Q: What does HSE give for the Sc–H complex (Sc_Hf–H_i) in monoclinic HfO2 (charge +1, spin 1/2, about C1 symmetry, nucleus: O with 3 Hf at 2.05 to 2.13 Å, 2.72 Å from the atom with the most spin)?
A: The isotropic ¹⁷O hyperfine coupling a is -4.96 MHz, the axial ¹⁷O hyperfine coupling b (A∥ = a + 2b) is -6.90 MHz, the quadrupole coupling eQVzz/h of ¹⁷O is 0.67 MHz, the field-gradient asymmetry η is 0.83, the net spin on the atom (in its Voronoi cell) is 0.038 electrons and the net s spin on the atom (in its PAW sphere) is 0.001 electrons.

Task: estimate the PBEsol on HSE06 geometries result for the Mg–Ti complex (Mg_Hf–Ti_Hf) in ordered Hf0.5Zr0.5O2 [Pc] (polar orthorhombic phase, Hf and Zr in alternate (001) planes, charge -1, spin 1/2, about C1 symmetry, nucleus: O with 1 Ti at 1.78 Å, 1 Zr at 2.22 Å and 1 Mg at 2.34 Å, 2.71 Å from the atom with the most spin) (remark: this charge is never the stable one).
Answer: isotropic ¹⁷O hyperfine coupling a -4.37 MHz, axial ¹⁷O hyperfine coupling b (A∥ = a + 2b) -9.33 MHz, quadrupole coupling eQVzz/h of ¹⁷O -0.29 MHz and net spin on the atom (in its Voronoi cell) 0.059 electrons

Task: estimate the PBEsol on HSE06 geometries result for the S–Na complex (S_O–Na_i) in α-quartz O2Si (charge 0, spin 1/2, about C1 symmetry, nucleus: O with 2 Si at 1.59 to 1.70 Å and 1 Na at 2.17 Å, 1.7 Å from the atom with the most spin).
Answer: isotropic ¹⁷O hyperfine coupling a -34.2 MHz, axial ¹⁷O hyperfine coupling b (A∥ = a + 2b) -2.14 MHz, quadrupole coupling eQVzz/h of ¹⁷O -5.46 MHz and net spin on the atom (in its Voronoi cell) 0.019 electrons

Q: What does r2SCAN on HSE06 geometries give for the Mg–N complex (Mg_Al–N_O) in alpha-Al2O3 [R-3c] (charge +1, spin 1/2, about C1 symmetry, nucleus: O with 4 Al at 1.83 to 2.00 Å, 2.44 Å from the atom with the most spin) (remark: in a test radical the isotropic part was over 25% off the all-electron value)?
A: The isotropic ¹⁷O hyperfine coupling a is -8.76 MHz and the axial ¹⁷O hyperfine coupling b (A∥ = a + 2b) is -8.81 MHz.

Q: What does r2SCAN on HSE06 geometries give for the F–Ti complex (F_O–Ti_Zr) in monoclinic O2Zr (charge -1, spin 1, on the O site with 3 Zr at a mean 2.09 Å, about C1 symmetry, nucleus: O with 3 Zr at 2.12 to 2.18 Å and 1 Ti at 2.27 Å, 2.27 Å from the atom with the most spin) (remark: in a test radical the isotropic part was over 25% off the all-electron value)?
A: The isotropic ¹⁷O hyperfine coupling a is -0.70 MHz and the axial ¹⁷O hyperfine coupling b (A∥ = a + 2b) is 1.06 MHz.

Q: What does HSE give for Li on Ga's site next to N on O's site in beta-Ga2O3 [C2/m] (charge +2, spin 1/2, on the Ga site with 4 O at a mean 1.84 Å and the O site with 3 Ga at a mean 1.87 Å, about C1 symmetry, nucleus: O with 1 N at 1.34 Å, 1 Li at 1.88 Å and 1 Ga at 2.15 Å, 1.34 Å from the atom with the most spin)?
A: The isotropic ¹⁷O hyperfine coupling a is -19.9 MHz, the axial ¹⁷O hyperfine coupling b (A∥ = a + 2b) is -34.5 MHz, the quadrupole coupling eQVzz/h of ¹⁷O is -13.2 MHz, the field-gradient asymmetry η is 0.27, the net spin on the atom (in its Voronoi cell) is 0.184 electrons and the net s spin on the atom (in its PAW sphere) is 0.003 electrons.

Q: What does HSE give for an Y-for-Ge substitution in alpha-quartz GeO2 [P3_121] (charge +1, spin 1, about C1 symmetry, nucleus: O with 1 Ge at 1.78 Å, with the most spin) (remark: a lower, rearranged state exists; the ground state is unsure)?
A: The isotropic ¹⁷O hyperfine coupling a is -21.6 MHz, the axial ¹⁷O hyperfine coupling b (A∥ = a + 2b) is -67.9 MHz, the quadrupole coupling eQVzz/h of ¹⁷O is -14.5 MHz, the field-gradient asymmetry η is 0.86, the net spin on the atom (in its Voronoi cell) is 0.967 electrons and the net s spin on the atom (in its PAW sphere) is 0.012 electrons.

Task: estimate the r2SCAN on HSE06 geometries result for a Ru-for-Sn substitution in rutile O2Sn [P4_2/mnm] (charge +1, spin 3/2, about D2h symmetry, nucleus: O with 3 Sn at 2.06 to 2.07 Å, 4.25 Å from the atom with the most spin, mean of 8 alike) (remark: in a test radical the isotropic part was over 25% off the all-electron value).
Answer: isotropic ¹⁷O hyperfine coupling a -0.49 MHz and axial ¹⁷O hyperfine coupling b (A∥ = a + 2b) -0.34 MHz

Task: estimate the HSE result for a Sn-for-La substitution in A-La2O3 (charge 0, spin 1/2, about C3v symmetry, nucleus: O with 1 Sn at 2.09 Å and 3 La at 2.46 to 2.56 Å, 2.09 Å from the atom with the most spin, mean of 3 alike) (remark: this charge is never the stable one).
Answer: isotropic ¹⁷O hyperfine coupling a -67.6 MHz, axial ¹⁷O hyperfine coupling b (A∥ = a + 2b) -18.5 MHz, quadrupole coupling eQVzz/h of ¹⁷O -4.03 MHz, field-gradient asymmetry η 0.04, net spin on the atom (in its Voronoi cell) 0.121 electrons and net s spin on the atom (in its PAW sphere) 0.008 electrons

Q: What does DD-PBE0 on HSE06 geometries give for an Ir-for-Ti substitution in tetragonal O3SrTi [I4/mcm] (charge 0, spin 1/2, about C1 symmetry, nucleus: O with 1 Ir at 1.95 Å, 1 Ti at 2.00 Å and 3 Sr at 2.65 to 2.77 Å, 1.95 Å from the atom with the most spin) (remark: some of the distortion may be the host's own)?
A: The isotropic ¹⁷O hyperfine coupling a is -5.47 MHz, the axial ¹⁷O hyperfine coupling b (A∥ = a + 2b) is -15.5 MHz, the quadrupole coupling eQVzz/h of ¹⁷O is -5.05 MHz and the net spin on the atom (in its Voronoi cell) is 0.097 electrons.

Q: What does PBEsol on HSE06 geometries give for the N–H complex (N_O–H_i) in rock-salt MgO (charge -1, spin 1/2, about Cs symmetry, nucleus: O with 1 H at 1.91 Å and 6 Mg at 2.02 to 2.26 Å, 1.91 Å from the atom with the most spin, mean of 2 alike) (remark: this charge is never the stable one)?
A: The isotropic ¹⁷O hyperfine coupling a is -86.9 MHz, the axial ¹⁷O hyperfine coupling b (A∥ = a + 2b) is -19.9 MHz and the net spin on the atom (in its Voronoi cell) is 0.125 electrons.

Task: estimate the r2SCAN on HSE06 geometries result for a Rh-for-Ti substitution in rutile (O2Ti) (charge +1, spin 1, about Cs symmetry, nucleus: O with 3 Ti at 1.93 to 1.98 Å, 3.53 Å from the atom with the most spin, mean of 2 alike) (remark: in a test radical the isotropic part was over 25% off the all-electron value).
Answer: isotropic ¹⁷O hyperfine coupling a -1.92 MHz and axial ¹⁷O hyperfine coupling b (A∥ = a + 2b) -0.76 MHz

Task: estimate the r2SCAN on HSE06 geometries result for the Cu–S complex (Cu_Zn–S_O) in B4 OZn (charge +2, spin 1/2, about C1 symmetry, nucleus: O with 1 S at 1.65 Å and 2 Zn at 2.06 to 2.07 Å, 2.7 Å from the atom with the most spin) (remark: in a test radical the isotropic part was over 25% off the all-electron value).
Answer: isotropic ¹⁷O hyperfine coupling a -2.57 MHz and axial ¹⁷O hyperfine coupling b (A∥ = a + 2b) -6.51 MHz